First-principles data

Compound, Space group, Case, Method, Remark, Result
As4 Cu1 Zr2, "P-4m2, no. 115", -0.75% (001) biaxial strain, HSE06, -, theoretical bandgap 0.00 eV
Cu2 Ni1 Ta1, "P4mm, no. 99", -, RPA@r2SCAN, -, E_form 0.01 eV/atom
Ag4 Bi3 In1 Sb4, "Pm, no. 6", fixed Ag4InSn3Sb4 cell, HSE06, -, theoretical bandgap 0.00 eV
B3 K1 S5, "P1, no. 1", -, GW (G0W0@HSE06), -, theoretical smallest direct gap 4.710 eV
S5 Se1 Ti2 Zr1, "P3m1, no. 156", -, LDA, -, volume per atom 19.0 Å3/atom
Ga1 In1 Os1, "I4mm, no. 107", -, WC, -, theoretical bandgap 0.00 eV
SnSe2 (tin diselenide), "I-42d, no. 122", fixed GeSe2 cell, PBEsol, without LO-TO splitting, highest Γ-point phonon frequency 255 cm-1
Al1 Lu1 Nb2 O8, "Cm, no. 8", -, r2SCAN, -, lowest zone-centre optic mode frequency (negative when imaginary) 86.33 cm-1